Simulation summary

Within r2SCAN+rVV10, zinc blende InP is found to have a modulus of elasticity in shear of 34 GPa and a Young's modulus of 88 GPa. When it is measured, the shear modulus is 33 GPa and the Young's modulus is 89 GPa.

Ti2FeCo3GaGe [P3m1] was studied in DFT-r2SCAN, where its modulus of elasticity in shear equals 70 GPa and its Young's modulus equals 182 GPa.